First-principles data

Q: What does r²SCAN with HSE06 band edges give for a V(K) center in KNd(SO₄)₂·H₂O (P2₁/c, #14) (defect formation energy minimized over growth conditions) (remark: further charges may be stable)?
A: The defect formation energy at the valence band maximum (q = 0) is 1.86 eV and the defect formation energy at the valence band maximum (q = -1) is 3.59 eV.

Q: What does DFT-HSE06 give for a Si(Ga) center in CdGa₄Sb₄Se (R3m, #160) (Wyckoff position 3a (0, 0, 0.6))?
A: The (0/+) donor level above the valence band is 0.80 eV and the (0/+) donor level below the conduction band is 0.00 eV.

Task: estimate the r²SCAN with HSE06 band edges result for N on O's site in BaZn(CO3)F2 (P63/m) (remark: further charges may be stable).
Answer: (−/0) acceptor level above the valence band 2.82 eV

Task: estimate the r²SCAN with HSE06 band edges result for a V(O) center in Ag₃BiO₃ (I4₁, #80) (8b lattice site, (x, y, z) = (0.04, 0.91, 0.66), host decomposition phases as chemical reservoirs) (remark: further charges may be stable).
Answer: formation energy (EF = Eg/2) 1.94 eV

Task: estimate the r²SCAN with HSE06 band edges result for a Mn(Zr) center in Ruddlesden–Popper Ba₃Zr₂O₇ (remark: further charges may be stable).
Answer: (0/+) donor level above the valence band 0.73 eV, (0/+) donor level below the conduction band 3.96 eV, (−/0) acceptor level above the valence band 2.80 eV, (−/0) acceptor level below the conduction band 1.89 eV, (2−/−) double acceptor level above the valence band 3.48 eV and (2−/−) double acceptor level below the conduction band 1.21 eV

Task: estimate the DFT-HSE06 result for the (S(O) + Cl(O)) complex in β-gallium sesquioxide.
Answer: metastable (3+/4+) transition level above the valence band 0.36 eV, metastable (3+/4+) transition level below the conduction band 3.83 eV, metastable (2+/3+) triple donor level above the valence band 1.89 eV, metastable (2+/3+) triple donor level below the conduction band 2.30 eV, metastable (+/2+) double donor level above the valence band 0.79 eV and metastable (+/2+) double donor level below the conduction band 3.40 eV

Task: estimate the DFT-r2SCAN result for a (01-12)-oriented Sr₃Ag₂ surface (R-3, #148) (terminated by Sr over Ag).
Answer: vacuum work function 2.7 eV

Q: What does DFT-r2SCAN give for the (110) surface of clinopyroxene MgGeO3 (C2/c) (ending in O over Mg, from the bulk band edges)?
A: The ionization energy is 7.3 eV.

Task: estimate the r²SCAN with HSE06 band edges result for a Te(F) center in SrCuTeF (P4/nmm, #129) (defect formation energy minimized over growth conditions).
Answer: defect formation energy at the valence band maximum (q = 0) 4.12 eV and defect formation energy at the valence band maximum (q = -1) 4.33 eV

Task: estimate the DFT-HSE06 result for a Hᵢ center in carborundum (SiC) (P6₃mc, #186).
Answer: (−/+) transition level above the valence band 1.82 eV and (−/+) transition level below the conduction band 1.05 eV

Task: estimate the r²SCAN+rVV10 with HSE06 band edges result for F on O's site in Bi(HSeO3)(SeO3) (Cc) (site 4a at 0.22 0.33 0.62) (remark: further charges may be stable).
Answer: ZPL energy for hole capture by the -1 charge state 2.55 eV, Franck–Condon shift for hole capture at charge -1 1.24 eV, average phonon energy for hole capture in charge state -1 51 meV, classical activation barrier to radiationless hole capture at a centre of charge -1 0.34 eV, emission maximum assuming radiative hole capture by a center of charge -1 1.30 eV and PL FWHM (300 K, hole capture, initial charge -1) 0.68 eV

Task: estimate the DFT-HSE06 result for a (010)-oriented Tb₃InS₆ surface (Pnnm, #58) (terminated by half a layer of In over S, from the bulk band edges) (remark: 4f levels left out).
Answer: ionization energy 6.7 eV